First-principles data

crystal & symmetry & theory & calculated VBM–CBM gap [eV] \\
\hline
SrCaO2 & P-6m2 & hybrid DFT (HSE06) & 4.7 \\